Calculated properties

At the r²SCAN level, ScAlPAs in R3m (+1% biaxial strain in the (11-20) plane) shows a lowest q = 0 optical phonon frequency ν_opt (minus sign if imaginary) of 35.96 cm^-1, a mean high-frequency relative permittivity of 8.136 and a static refractive index n(0) averaged over directions of 2.852.
At the r²SCAN+D3(BJ) level, trigonal Sn2Ti3S5Se5 in P3m1 (lattice parameters set to Hf3Sn2S5Se5 values) shows a lowest q = 0 optical phonon frequency ν_opt (minus sign if imaginary) of -66.51 cm^-1.
At the HSE level, tetragonal CoRuSc2 in P4/mmm shows a lowest q = 0 optical phonon frequency ν_opt (minus sign if imaginary) of 159.6 cm^-1.
At the HSE level, trigonal CuZnLaCa in P3m1 shows a lowest q = 0 optical phonon frequency ν_opt (minus sign if imaginary) of 49.42 cm^-1.
According to HSE06+D3(BJ), orthorhombic TeOBr2 in Pca2_1 (remark: doubtful: it relaxed to a cell whose proportions differ from the given one's by over 8%) has a lowest q = 0 optical phonon frequency ν_opt (minus sign if imaginary) of 18.79 cm^-1.
At the r²SCAN level, orthorhombic tantalum pentoxide (Ta2O5) in Cmmm (optimized from a Cmmm geometry) shows a lowest q = 0 optical phonon frequency ν_opt (minus sign if imaginary) of -34.06 cm^-1.
According to GGA-PBEsol, hexagonal PdLaSi in P-6m2 (+2.4% uniaxial deformation along [1-100], cell otherwise fixed) has a lowest q = 0 optical phonon frequency ν_opt (minus sign if imaginary) of 96.64 cm^-1.
At the rVV10 level, trigonal platinum ditelluride (PtTe2) in P-3m1 shows a lowest q = 0 optical phonon frequency ν_opt (minus sign if imaginary) of 96.11 cm^-1.
At the GGA-PBEsol level, trigonal PbRbSbCl6 in P312 (under 0.5 GPa) shows a lowest q = 0 optical phonon frequency ν_opt (minus sign if imaginary) of -26.58 cm^-1, a mean high-frequency relative permittivity of 3.409, a static refractive index n(0) averaged over directions of 1.846 and a n_e − n_o of -0.189.
At the rigid-ion Morse (force field) level, monoclinic magnesium metastannate (MgSnO3) in P2_1/m shows a lowest q = 0 optical phonon frequency ν_opt (minus sign if imaginary) of 95.05 cm^-1.
At the HSE level, rutile ruthenium dioxide (-2.25% (001) biaxial strain, out-of-plane dimension fixed) shows a lowest q = 0 optical phonon frequency ν_opt (minus sign if imaginary) of 177.1 cm^-1.
According to r²SCAN, Na2SrGeBr6 in R3 (on the lattice of Na2SrSnBr6) has a lowest q = 0 optical phonon frequency ν_opt (minus sign if imaginary) of 46.17 cm^-1.
According to GGA-PBEsol, orthorhombic HgMg3O4 in Pmmm has a lowest q = 0 optical phonon frequency ν_opt (minus sign if imaginary) of -78.87 cm^-1.
According to BEEF-vdW, tetragonal Ba2SeH2 in I4/mmm has a lowest q = 0 optical phonon frequency ν_opt (minus sign if imaginary) of 67.62 cm^-1.
According to GGA-PBEsol, triclinic zinc metatitanate (ZnTiO3) in P-1 has a lowest q = 0 optical phonon frequency ν_opt (minus sign if imaginary) of 89.67 cm^-1, a mean high-frequency relative permittivity of 4.030 and a static refractive index n(0) averaged over directions of 2.008.
According to PET-OMat-S (machine-learned potential), orthorhombic SnGe5Si2 in Cmm2 (+4.5% (001) biaxial strain, out-of-plane dimension fixed) has a lowest q = 0 optical phonon frequency ν_opt (minus sign if imaginary) of 71.75 cm^-1.
At the N12 level, monoclinic Be2Si2P3Sb in C2 shows a lowest q = 0 optical phonon frequency ν_opt (minus sign if imaginary) of 138.9 cm^-1.
According to MACE-MPA-0 (machine-learned potential), Sr2AuCu in R3m has a lowest q = 0 optical phonon frequency ν_opt (minus sign if imaginary) of 71.23 cm^-1.
At the HSE level, BaBiO3 in R3 shows a lowest q = 0 optical phonon frequency ν_opt (minus sign if imaginary) of 87.03 cm^-1.
At the SevenNet-0 (machine-learned potential) level, InAl3AsSb3 in Cm (+1% biaxial strain in the (001) plane) shows a lowest q = 0 optical phonon frequency ν_opt (minus sign if imaginary) of 48.66 cm^-1.
According to GGA-PBEsol, orthorhombic Ga2InCo4Mn in Pmmm has a lowest q = 0 optical phonon frequency ν_opt (minus sign if imaginary) of 79.75 cm^-1.
At the r²SCAN level, rhombohedral Lu4S in R-3m shows a lowest q = 0 optical phonon frequency ν_opt (minus sign if imaginary) of 44.98 cm^-1.
According to PET-MAD-S 1.6 (machine-learned potential), tetragonal PdNb6W in I4/mmm has a lowest q = 0 optical phonon frequency ν_opt (minus sign if imaginary) of 111.3 cm^-1.
According to PET-OMAD-S (machine-learned potential), In2Ga2As3Sb in P3m1 (-1.6% uniaxial strain along [1-100]) has a lowest q = 0 optical phonon frequency ν_opt (minus sign if imaginary) of 28.06 cm^-1.